Calculated properties

With ωB97M-V//r2SCAN+rVV10, we obtain for the reaction CF3COOH → C2HO2F3(CH3)* (in which the surface's Si-C bond parts, with what it took from the surface in brackets) on model SiOCH: methylated a-SiO<sub>2</sub>, 2.8 Si-CH<sub>3</sub> nm⁻², 1.4 OH nm⁻² (1.45 nm² cell) (remark: r2SCAN+rVV10 missed its lab check on barriers; one patch of a glass that a learned potential made; the slab may have a lower form) a reaction barrier from the adsorbed state of 2.82 eV and an E<sub>TS</sub> relative to the separated reactants of 2.03 eV.